According to PBEsol on HSE06 geometries, the Mg_Zn-Oᵢ associate in ZnGaInO₄ (No. 10) (Ga and Zn ordered in rows, charge +1, spin 1/2, about Cs symmetry, nucleus: Zn with 4 O at 1.98 to 2.00 Å, 3.08 Å from the atom with the most spin, mean of 2 alike) has a quadrupole coupling eQVzz/h of ⁶⁷Zn of 5.36 MHz and a net spin on the atom (in its Voronoi cell) of 0.000 electrons.